Crystal  Space group  experiment  Functional  Remark  Formation energy per atom [eV per atom]
ordered MnSi0.5Ge0.5  P21, #4  -  r²SCAN  doubtful  -0.18
Mn4CoGa  C2/m  -  GGA-PBEsol  doubtful  -0.07
RuCo2NiAl2  P3m1, #156  -  GGA-PBEsol  -  -0.33
MgPb2I6  C2/m  -  DFT-LDA  doubtful: it includes the strain energy of another functional's geometry  -1.09
Mn2Pt2PdNi  P4mm, #99  -  PET-OMat-S (machine-learned potential)  -  -0.23
BaLi4GeSi2  P4/mmm  -  BEEF-vdW  -  -0.21
Mg3P2O8  Cmce  Mg3P2O8 (P21/c): formation enthalpy = -3780.7 kJ/mol (298 K)  GGA-PBEsol  -  -2.68
ordered In0.5Al0.5S  I-42d, #122  -  r²SCAN+rVV10  -  -0.92
Zr3Pt4As4  I-42m, #121  -  r²SCAN  -  -0.94
Mn3PdNi4  I4/mmm, #139  -  r²SCAN  doubtful: it includes the strain energy of another functional's geometry  -0.09
K2Li4Ac2BiSb3  Cm  -  HSE  -  -0.92
MnNi5In4  P4/mmm, #123  -  mBEEF  doubtful: it includes the strain energy of another functional's geometry  -0.15